DFT results

orthorhombic BaCuTe$_3$V in Cmcm, orthorhombic / DFT-HSE06 / theoretical energy gap: 0.00 eV
monoclinic AsPd$_8$Si$_2$ in C2/m, monoclinic / DFT-r2SCAN / average volume of palladium atoms by Bader partitioning: 15.9 Å^3 / average volume of silicon atoms by Bader partitioning: 9.9 Å^3 / average volume of arsenic atoms by Bader partitioning: 14.9 Å^3